Calculated properties

| compound | lab value | theory | remark | result |
|---|---|---|---|---|
| CaBr2 (010) covered by As (0001) | - | r²SCAN+rVV10 with HSE06 band edges | this method failed a lab check: a barrier's change between two metals on one substrate | electron barrier 2.74 eV; hole barrier 3.15 eV |
| PtSi/Si (001) contact | PtSi on Si: Schottky barrier for electrons 0.85 eV (lightly doped n-type), Schottky barrier for holes 0.22 eV (p-type) | r²SCAN with HSE06 band edges | this method failed a lab check: a barrier's change on adding atoms | electron barrier 0.830 eV; hole barrier 0.289 eV |
| InGaP2 (112) [zincblende (110)] covered by HoS (100), lattice match 3 | - | r²SCAN+rVV10 with HSE06 band edges | this method failed a lab check: a barrier's change between two metals on one substrate; 4f levels left out | electron barrier 1.10 eV; hole barrier 0.682 eV |
| NaBr (100) covered by TiN (100) | - | r²SCAN+rVV10 with HSE06 band edges | this method failed a lab check: a barrier's change between two metals on one substrate | electron barrier 0.546 eV; hole barrier 4.79 eV |
| Sc3Si5 on Si(110) | - | r²SCAN with HSE06 band edges | - | electron barrier 0.728 eV; hole barrier 0.391 eV |
| InGaN2 (010) [wurtzite (10-10)] covered by TmIn3 (111) | - | r²SCAN+rVV10 with HSE06 band edges | this method failed a lab check: a barrier's change between two metals on one substrate; 4f levels left out | electron barrier 0.00579 eV; hole barrier 1.59 eV |
| tetragonal HfO2 (101) covered by hexagonal La (0001) | - | r²SCAN+rVV10 with HSE06 band edges | this method failed a lab check: a barrier's change between two metals on one substrate | electron barrier 0.749 eV; hole barrier 5.56 eV |
| Pt (001) on top of LaAlO3 (11−20) (rhombohedral perovskite structure) | - | r²SCAN+rVV10 with HSE06 band edges | - | electron barrier 2.27 eV |
| MgAl2Se4 (0001) covered by Ni2Ge (001) | - | r²SCAN+rVV10 with HSE06 band edges | this method failed a lab check: a barrier's change between two metals on one substrate | electron barrier 0.457 eV; hole barrier 1.50 eV |
| monolayer WSSe (S side down) on CoSi2(111) | - | r²SCAN+rVV10 with HSE06 band edges | this method failed a lab check: a barrier's change between two contacts, against spectra | electron barrier 1.07 eV; hole barrier 0.860 eV |
| P63/mmc NiAs(10-10) on C2/m As2Te3(001) | - | r²SCAN+rVV10 with HSE06 band edges | this method failed a lab check: a barrier's change between two metals on one substrate | electron barrier 0.315 eV; hole barrier 0.350 eV |
| cubic HfO2 (111) covered by Ag2F (01-11) | - | r²SCAN+rVV10 with HSE06 band edges | this method failed a lab check: a barrier's change between two metals on one substrate | electron barrier 2.74 eV; hole barrier 2.69 eV |